{"compound": "bare Au(111)", "system": "ordered monolayer of the carboxylic acid C7H6O2 (R-COOH → RCOO* + ½ H2, R = phenyl), 3.43 molecules per nm², 1 per cell", "method": "rev-vdW-DF2", "remark": "not checked against measurements; without the herringbone reconstruction", "ΔE_rxn per molecule (vs uncoated surface + gas, negative if favourable) [eV]": 0.09, "SAM formation energy per area vs the unfunctionalized surface and gas-phase precursor (favorable when negative) [eV/nm²]": 0.3, "work function of the bare surface [eV]": 5.47}
{"compound": "Aurivillius-phase strontium bismuth tantalate", "space_group": "Cmc21", "system": "interstitial Mn atom", "method": "r2SCAN with HSE06 band edges", "remark": "a lower state may be missing; less sure for a partly filled d or f shell; an unsure finite-size correction; the carriers may be the host's own; a charge may not be stable; the host's gap is unsure", "(+7/+6) defect level above the top of the valence band [eV]": 0.47, "(+7/+6) defect level below the bottom of the conduction band [eV]": 3.30}
{"compound": "wurtzite GaN with Fe on 8.33% of the cation sites", "system": "stress-free, one quasi-random Ga44Fe4N48 cell", "method": "HSE06 on r2SCAN+rVV10 geometries", "remark": "this method missed its lab check", "calculated energy band gap (counting any defect levels) [eV]": 2.85}
{"compound": "tellurantimony (antimony telluride)", "system": "interstitial Au atom", "method": "DD-RSH-CAM", "remark": "a lower state may be missing; a charge may not be stable; a further charge may be stable; this method missed its lab check", "maximum stable charge state [e]": 1, "lowest stable defect charge state [e]": -1}
{"compound": "single Ta adatom on 1.5% biaxially tensile-strained Cu(111)", "method": "PBEsol", "remark": "not checked against measurements", "lowest-barrier direction's hop activation energy [eV]": 0.053}
{"compound": "vitreous Ta3N5", "system": "reaction Ta-N + HCl → Ta-Cl + H-N of one molecule with one Ta-N bond, one typical site with d(Ta–N) = 2.06 Å, CN(attacked Ta) = 5 N, CN(leaving N) = 4 Ta, ∠Ta–N–Ta = 100°, 112° and 134° to this bond", "method": "PBE0-D3(BJ) on r2SCAN+rVV10 geometries", "remark": "a learned potential made the glass; the molecule splits at another bond first; the attacked bond doesn't fully break", "calculated band gap Eg of the simulation cell (Γ point, product) [eV]": 3.07}
{"compound": "substitutional Sb at the Ge dangling-bond position (2 Ge + 1 O back bonds) near GeO2/Ge(001)", "system": "0.8 Å deep in Ge, measured from interface 1", "method": "HISS", "remark": "one site in one model; shallow levels aren't counted", "single stable charge state over the full range of EF in the Ge gap [e]": 0.00}
{"compound": "reaction Mo(N(CH3)2)2* → Mo(CH3NCH2)(N(CH3)2)* + H* on Si-terminated Mo5Si3(110)", "method": "optB88-vdW//rev-vdW-DF2", "remark": "the same calculation in rev-vdW-DF2 missed its lab check", "forward activation barrier from the adsorbed reactant [eV]": 0.64}
{"compound": "amorphous In-Zn oxide (In:Zn = 2:1)", "system": "O atom (bonded to 3 In and 1 Zn; 3.44 Å from the defect) at an O vacancy (charge 0; the missing O was bonded to 4 In; nearest metals In at 1.4 Å, In at 2.0 Å, In at 2.4 Å, In at 2.8 Å and Zn at 3.7 Å)", "method": "r2SCAN", "remark": "such values missed their lab check; a learned potential made the glass", "NQCC C_Q for ¹⁷O [MHz]": -1.75, "EFG asymmetry parameter η": 0.86}
{"compound": "bare Ta(110)", "system": "reaction RuCp2 → Ru(C5H5)* + C5H5* (dissociative adsorption), 1.23 nm² cell", "method": "rev-vdW-DF2//r2SCAN+rVV10", "remark": "r2SCAN+rVV10 missed its lab check on barriers; a higher saddle may lie on the way; the saddle covers only a later part of the step; the saddle covers only part of the step", "activation energy for the back reaction [eV]": 1.54}
{"compound": "bare Ru(0001)", "system": "band of the C-C stretch of CH3 bonded to C (2 modes per cell) at the reacting site after the step ZnEt* → Zn* + Et* (earlier: ZnEt2 dissociates at its bond to Et), 1.0 nm² cell", "method": "r2SCAN+rVV10", "remark": "not checked against measurements; the product may have lower forms", "infrared intensity I⊥ (per cell, field perpendicular to the surface plane) [km/mol]": 1.4}
{"compound": "As dangling bond (backed by three Ga) with added OH near the interface of HfO2 on GaAs(110)", "system": "lower GaAs (110) face against HfO2, interface 2, 1.1 Å into GaAs", "method": "r2SCAN", "remark": "one site in one model; the site was built around H, so may be tight; a lower structure may be missing; the passivant doesn't stay bonded at the defect; the defect moves or rebonds away from this site; its depth differs with its charge; not checked against measurements", "OH-radical binding energy (bound if >0), q = -1 before and after binding [eV]": 3.79, "binding energy of OH (positive for bound) referenced to the free OH radical, EF at the valence-band maximum of GaAs [eV]": 3.79, "binding energy relative to an isolated OH radical (positive if bound), EF at the middle of the GaAs gap [eV]": 4.14, "ΔEb (positive if bound) relative to a free OH radical for EF = E_CBM(GaAs) [eV]": 4.56}
{"compound": "α-quartz SiO2", "space_group": "P3221", "system": "Al on Si's site next to As on Si's site, net spin 0 μB at charge 0 and 1 μB at charge -1", "method": "HISS", "remark": "one charge is never the lowest (negative U); such values missed their lab check", "PL FWHM (0 K, hole capture, initial charge -1) [eV]": 0.76}
{"compound": "H diffusion along the Σ5 (001) twist grain boundary in bcc Mo", "method": "RPBE", "remark": "the same calculation in r2SCAN missed its lab check", "energy of the segregated solute minus that at its most stable site in bulk Mo [eV]": -0.86}
{"compound": "Nb at the Cu(111)/TaN(0001) coincidence interface with N-terminated WC-type TaN", "system": "Γ = 1/0.66 atoms/nm², 4:3 interface supercell, twisted by 30°, TaN lattice strained -0.6% and -0.6%", "method": "r2SCAN", "remark": "this method missed its lab check; an idealized interface, with no sites tried inside the TaN; may depend strongly on the coverage; the two sides sheared, so it depends on the coverage; the fracture surfaces are metastable", "Rice-Wang ΔW_sep per solute, solute retained on the cleaved TaN surface (< 0 embrittling) [eV]": -0.92, "solute effect on work of separation, ΔW_sep per unit area, solute on the TaN cleavage surface [J m-2]": -0.22}
{"compound": "polar orthorhombic (Pca21) HfO2 with Ho on 12.5% of the cation sites and compensating vacancies on 3.12% of the O sites", "system": "zero stress, one Hf28Ho4O62 SQS supercell, coherent switching, oxygen moving across the cation planes, Pbcm pathway", "method": "HSE06 on r2SCAN+rVV10 geometries", "remark": "4f levels left out", "calculated energy band gap (at the transition state) [eV]": 4.89}
{"compound": "the aqueous cleavage of the Si-Si bond of SiH(OSiH3)(SiH3)-SiH3 (a cluster model of silicon's native oxide) by HF with H3O⁺", "system": "3 further explicit waters, etchant at 1 mol/L, its parts already together, direct path with no adduct", "method": "ωB97M-V/SMD//B3LYP-D4", "remark": "this method missed its lab check", "activation free energy at 25 °C (largest rise from the reactants or any earlier minimum) [kJ/mol]": 126.7, "lg(k/s⁻¹) per bond from Eyring theory at 25 °C and c(preassociated etchant) = 1 mol/L": -9.4}
{"compound": "HfZrO4", "space_group": "Pc", "system": "W on Hf's site next to interstitial O, polar orthorhombic phase, Hf and Zr in alternate (001) planes, charge -2, spin 1, about C1 symmetry, nucleus: W with 7 O at 1.98 to 2.28 Å, part of the defect and with the most spin", "method": "HSE06", "remark": "transition-metal guests' couplings missed their lab check; the orbital term is left out, and may be large; the isotropic part lacks core polarization; in a test radical the isotropic part was over 25% off the all-electron value", "axial part b of the tungsten-183 hyperfine interaction (A∥ = a_iso + 2b) [MHz]": 9.34}
{"compound": "bare amorphous InGaZnO4", "system": "one impact of a neutral 15 eV Ar atom, incident along the normal, aimed at a point 0.1 Å from the middle of the widest gap between the top atoms, on a line that passes 1.13 Å from O 1.8 Å below the top and 1.83 Å from Zn 2.4 Å below the top, slab at 0 K", "method": "r2SCAN molecular dynamics", "remark": "one trajectory, not a mean; a learned potential made the glass", "maximum depth d_max of Ar below the topmost host atom (negative above it) [angstrom]": 2.57, "nearest approach of the impinging particle to any gallium atom [angstrom]": 2.85, "nearest approach of the impinging particle to any indium atom [angstrom]": 2.14, "nearest approach of the impinging particle to any oxygen atom [angstrom]": 1.90, "nearest approach of the impinging particle to any zinc atom [angstrom]": 2.01}
{"compound": "amorphous indium gallium zinc oxide with an atomic ratio of In:Ga:Zn = 2:1:3", "system": "In atom (bonded to 6 O; 2.49 Å from the defect) at interstitial H (charge +1; as a hydroxyl; nearest metals Ga at 2.4 Å, In at 2.5 Å, Zn at 2.6 Å, Zn at 2.7 Å and In at 3.2 Å)", "method": "r2SCAN", "remark": "not checked against measurements; a learned potential made the glass; includes a lasting rearrangement of the glass; without the cell's charged background, about 0.2 eV higher per unit of positive charge; with the core hole its sign may differ", "ΔEB(In 1s, initial state) with respect to the pristine-film In average [eV]": 0.13, "In 1s binding energy shift without final-state effects, relative to the same atom in the absence of the defect [eV]": 0.00}
{"compound": "anatase TiO2 co-doped with 1 La and 1 V on Ti sites per 16 formula units", "system": "lowest in energy of the arrangements tried, cell shape and volume relaxed, space group P1, parent anatase cell axes with a ≤ b", "method": "r2SCAN+rVV10", "remark": "not checked against measurements; includes local shifts around the defects", "mean Ti polar displacement along the a axis [angstrom]": 0.003, "mean Ti polar displacement along the b axis [angstrom]": 0.000, "mean polar displacement Δ_Ti along c [angstrom]": 0.051}
{"compound": "bare (10-10) facet of hexagonal wurtzite ZnO", "system": "C atom (in C3H9Si; bonded to 3 H and Si; one of 3 alike) of the adsorbed product of the step SiMe3(NMe2) → SiMe3* + NMe2*, coverage = 0.75/nm2", "method": "HSE06 ΔSCF on r2SCAN+rVV10 geometries", "remark": "not checked against measurements; the product may have lower forms", "ΔEB(C 1s) relative to C bound to one Si and 3 H in gaseous (CH3)3SiN(CH3)2 [eV]": -0.17}
{"compound": "thermal Ir ALD on Ir(100) with (EtCp)Ir(COD) as the precursor and H2 as the co-reactant", "system": "doses: 10 Pa for 2 s then 100 Pa for 10 s, with 5 s purges, cod: 1,5-cyclooctadiene", "method": "a mean-field microkinetic model on optB88-vdW//rev-vdW-DF2 (worse than guessing on published processes)", "remark": "this model missed its lab check; the model has no sink for the precursor's carbon, so any that stays limits growth; self-limited growth", "net growth per cycle of iridium at a deposition temperature of 300 °C [atoms/nm²]": 0.33, "net growth per cycle of iridium at a deposition temperature of 400 °C [atoms/nm²]": 0.69}
{"compound": "O interstitial near the interface between Al2O3 and As-terminated In0.5Ga0.5As(001)", "system": "3.1 Å into the In0.5Ga0.5As from interface 1, the upper As-terminated (001) face of In0.5Ga0.5As against Al2O3, bonded to 1 As + 1 Ga at charge 0, bonded to 1 Al + 1 Ga at charge -2, Fermi level at the VBM of In0.5Ga0.5As, against O2 molecules", "method": "HSE06", "remark": "one site in one model; its depth differs with its charge; not checked against measurements", "E^f (q = -2) [eV]": -0.11}